Computed values

At the binary-encounter-Bethe (BEB) theory on G0W0 levels//ωB97X-D3(BJ) level, gaseous LaS (name: lanthanum monosulfide) (remark: not checked against measurements) shows a total electron-impact ionization cross section at 8 eV of 1.12 Å², a total electron-impact ionization cross section at 10 eV of 3.31 Å², a total electron-impact ionization cross section at 12 eV of 5.46 Å², a total electron-impact ionization cross section at 15 eV of 7.85 Å², a total electron-impact ionization cross section at 20 eV of 10.3 Å² and a total electron-impact ionization cross section at 30 eV of 12.6 Å².
According to binary-encounter-Bethe (BEB) theory on G0W0 levels//ωB97X-D3(BJ), gaseous ScCp3 (name: tris(cyclopentadienyl)scandium) (remark: not checked against measurements) has a total electron-impact ionization cross section at 8 eV of 0.316 Å², a total electron-impact ionization cross section at 10 eV of 2.07 Å², a total electron-impact ionization cross section at 12 eV of 4.38 Å², a total electron-impact ionization cross section at 15 eV of 9.22 Å², a total electron-impact ionization cross section at 20 eV of 17.9 Å² and a total electron-impact ionization cross section at 30 eV of 30.3 Å².
According to binary-encounter-Bethe (BEB) theory on G0W0 levels//ωB97X-D3(BJ), gaseous Mo(CO)2(N2) (name: dicarbonyl(dinitrogen)molybdenum) (remark: not checked against measurements) has a total electron-impact ionization cross section at 8 eV of 0.171 Å², a total electron-impact ionization cross section at 10 eV of 1.31 Å², a total electron-impact ionization cross section at 12 eV of 2.35 Å², a total electron-impact ionization cross section at 15 eV of 3.78 Å², a total electron-impact ionization cross section at 20 eV of 7.04 Å² and a total electron-impact ionization cross section at 30 eV of 11.7 Å².
At the binary-encounter-Bethe (BEB) theory on G0W0 levels//ωB97X-D3(BJ) level, gaseous Cu(NEtMe) (name: (ethylmethylamido)copper) (remark: not checked against measurements) shows a total electron-impact ionization cross section at 8 eV of 0.188 Å², a total electron-impact ionization cross section at 10 eV of 0.652 Å², a total electron-impact ionization cross section at 12 eV of 1.34 Å², a total electron-impact ionization cross section at 15 eV of 3.02 Å², a total electron-impact ionization cross section at 20 eV of 6.33 Å² and a total electron-impact ionization cross section at 30 eV of 11.0 Å².
According to binary-encounter-Bethe (BEB) theory on Hartree-Fock orbitals with an ωB97M-V threshold, gaseous CoH(CO)3 (name: tricarbonylhydridocobalt) (remark: not checked against measurements; its ionization threshold is unsure) has a total electron-impact ionization cross section at 8 eV of 0.0365 Å², a total electron-impact ionization cross section at 10 eV of 0.191 Å², a total electron-impact ionization cross section at 12 eV of 0.461 Å², a total electron-impact ionization cross section at 15 eV of 1.07 Å² and a total electron-impact ionization cross section at 20 eV of 2.41 Å².
According to binary-encounter-Bethe (BEB) theory on G0W0 levels//ωB97X-D3(BJ), gaseous Mo(C4H6)(CO)4 (name: (butadiene)tetracarbonylmolybdenum) (remark: not checked against measurements) has a total electron-impact ionization cross section at 8 eV of 0.103 Å², a total electron-impact ionization cross section at 10 eV of 1.18 Å², a total electron-impact ionization cross section at 12 eV of 2.50 Å², a total electron-impact ionization cross section at 15 eV of 4.74 Å², a total electron-impact ionization cross section at 20 eV of 10.4 Å² and a total electron-impact ionization cross section at 30 eV of 19.1 Å².
According to binary-encounter-Bethe (BEB) theory on G0W0 levels//ωB97X-D3(BJ), gaseous Co(allyl) (name: (allyl)cobalt) (remark: not checked against measurements) has a total electron-impact ionization cross section at 8 eV of 0.242 Å², a total electron-impact ionization cross section at 10 eV of 0.930 Å², a total electron-impact ionization cross section at 12 eV of 1.77 Å², a total electron-impact ionization cross section at 15 eV of 3.38 Å², a total electron-impact ionization cross section at 20 eV of 6.08 Å² and a total electron-impact ionization cross section at 30 eV of 9.83 Å².
At the binary-encounter-Bethe (BEB) theory on G0W0 levels//ωB97X-D3(BJ) level, gaseous Ta(NtBu)(NEtMe) (name: (tert-butylimido)(ethylmethylamido)tantalum) (remark: not checked against measurements) shows a total electron-impact ionization cross section at 8 eV of 1.06 Å², a total electron-impact ionization cross section at 10 eV of 2.42 Å², a total electron-impact ionization cross section at 12 eV of 4.05 Å², a total electron-impact ionization cross section at 15 eV of 7.59 Å², a total electron-impact ionization cross section at 20 eV of 14.6 Å² and a total electron-impact ionization cross section at 30 eV of 24.2 Å².
At the binary-encounter-Bethe (BEB) theory on G0W0 levels//ωB97X-D3(BJ) level, gaseous InH2(NMe3) (name: dihydrido(trimethylamine)indium) (remark: not checked against measurements) shows a total electron-impact ionization cross section at 8 eV of 0.429 Å², a total electron-impact ionization cross section at 10 eV of 1.02 Å², a total electron-impact ionization cross section at 12 eV of 2.02 Å², a total electron-impact ionization cross section at 15 eV of 3.67 Å², a total electron-impact ionization cross section at 20 eV of 7.17 Å² and a total electron-impact ionization cross section at 30 eV of 12.3 Å².